Computed values

At the AM05 level, monoclinic scandium sesquioxide (Sc2O3) [C2/m, monoclinic] (remark: doubtful: it includes the strain energy of another functional's geometry) shows a formation enthalpy of -3.47 eV/atom. Measurements on Sc2O3 (Ia-3) find a formation enthalpy of -1910.6 kJ/mol.
At the mBEEF level, Si2H4O2SSe [Pc] (remark: doubtful: it includes the strain energy of another functional's geometry) shows a formation enthalpy of -0.51 eV/atom.
At the rSCAN level, hexagonal Sn4AlC2Se [P-6m2, hexagonal] (remark: doubtful: it includes the strain energy of another functional's geometry) shows a formation enthalpy of 0.70 eV/atom.
At the OFR2 level, monoclinic Hf5VC6 [C2/m, monoclinic] (remark: doubtful: it includes the strain energy of another functional's geometry) shows a formation enthalpy of -1.00 eV/atom.
According to HSE06, Ag7Bi3 [C2/m] has a formation enthalpy of 0.05 eV/atom.
At the SG4 level, tetragonal BaRu2Sb2 [I4/mmm, tetragonal] shows a formation enthalpy of -0.43 eV/atom.
At the r2SCAN+D3(BJ) level, LaAlCl6 [C2] shows a formation enthalpy of -2.24 eV/atom.
At the PBEsol level, tetragonal VRhPtPd [P4mm, tetragonal] shows a formation enthalpy of -0.34 eV/atom.